MnO6ReSr2 (Fm-3m); PBEsol (remark: doubtful); average DOS within approximately ±0.2 eV of the Fermi level 0.356 states/eV per atom; electron spin polarization in an energy window around EF -13.69 %; max. atomic spin moment ms 2.857 μB
CuGa2PS2 (I-4m2), uniaxial strain ε = +1.5% along [001]; r²SCAN; mean atomic volume 19.3 Å^3/atom